DFT results

With r2SCAN+rVV10, we obtain for the etch step (*N)SiF3 + HF(g) → *NH + SiF4(g) (HF breaking the last Si-N back bond, with a neighbouring group of the surface as the proton's relay; once the site has reacted with 2 HF; the site also has a dative bond to *NH2) on β-Si$_3$N$_4$(0001) terminated with 6.0 NH$_2$/nm² and 6.0 NH/nm² (1.50 nm² supercell) a length of the new N-H bond in the product (shorter of two) of 1.01 Å and a length of the new N-H bond in the product (longer of two) of 1.01 Å.
With r2SCAN+rVV10, we obtain for the reaction SiMe2(nBu)(NMe2) → SiC8H21N(H)* (in which the surface's O-H bond parts, with what it took from the surface in brackets; SiMe2(nBu)(NMe2) = butyl(dimethylamino)dimethylsilane) on a-SiO$_2$ slab with 4.1 surface OH per nm² (surface cell area 1.45 nm²) (remark: one patch of a glass that a learned potential made; the slab has a lower form) a newly formed N-H bond length in the product of 1.09 angstrom.
Calculations on the etch step *NH + HCl(g) → Cl (on 1 Al) + *NH-H (HCl splitting its H-Cl bond; once the site has reacted with 1 HCl) on bare AlN(10-10) (0.93 nm² cell) with r2SCAN+rVV10 yield a newly formed N–H bond distance in the product state of 1.03 angstrom.
Calculations on the etch step *NH + HCl(g) → Cl (on 1 Zr) + *NH-H (HCl splitting its H-Cl bond; once the site has reacted with 1 HCl) on clean ZrN(100) slab (1.36 nm² supercell) with r2SCAN+rVV10 yield a d(N–H) of the new bond in the product of 1.02 angstrom.